splitting of the Ge-Ge bond by HF under aqueous conditions in the Ge(GeH3)(OH)2-GeH3 cluster representing germanium, no further explicit waters, etchant at 1 mol/L, an alternative to the lowest path found, dissociative path | r²SCAN-D4/SMD//B3LYP-D4 (remark: this method missed its lab check; ωB97M-V's barriers for Ge and SiGe are far above those from measured etch rates) | effective activation Gibbs energy at 25 °C (maximum rise above the lowest preceding minimum, reactants included): 174.0 kJ mol⁻¹
aqueous cleavage of the Zn-O bond of Zn(OH)(H2O)2-OGa(OH)2(H2O) (a cluster model of an oxide of In, Ga, Zn or Sn, such as IGZO or ITO) by HF with H3O⁺, 3 additional explicit water molecules, 1 M pre-associated etchant, alternative to the lowest pathway found, incoming group binds to the metal first | PBE0-D3(BJ)/SMD//B3LYP-D4 (remark: this method missed its lab check; the metal has fewer neighbors than in many solids, so may react far more easily than its film; the metal may hold too few waters; ωB97M-V's barriers on metals are below measured ones; forms with a further bridge, which can be much lower, were left out) | effective activation Gibbs energy at 25 °C (maximum rise above the lowest preceding minimum, reactants included): 30.7 kJ mol⁻¹
oxidation of the Ga–P bond in the GaP cluster model Ga(OH)2(H2O)-PH2 by H2O2 in aqueous solution, multistep oxidation in 1 M etchant with 6 extra explicit solvent waters | LC-ωPBE-D3(BJ)/SMD//B3LYP-D4 (remark: this method missed its lab check; the metal has fewer neighbors than in many solids, so may react far more easily than its film; the metal may hold too few waters; ωB97M-V's barriers on metals are below measured ones) | effective activation Gibbs energy at 25 °C (maximum rise above the lowest preceding minimum, reactants included): 116.0 kJ mol⁻¹ | log10(k_Eyring/s⁻¹) per bond at 25 °C with 1 mol/L etchant: -7.5
Si-O bond breaking in Si(OH)3-OSi(CH3)3 by acid hydrolysis with aqueous H3O⁺, as a cluster model of a silylated oxide or low-k film, associative attack at 1 molar etchant, with 3 more water molecules included explicitly | ωB97M-V/SMD//B3LYP-D4 (remark: this method missed its lab check; probably too high, as the hydronium must stay beside the bond) | effective activation Gibbs energy at 25 °C (maximum rise above the lowest preceding minimum, reactants included): 89.3 kJ mol⁻¹ | log10(k_Eyring/s⁻¹) per bond at 25 °C with 1 mol/L etchant: -2.8 | per-bond log_10(k_TST/L mol⁻¹ s⁻¹) at 25 °C in the dilute limit: -2.8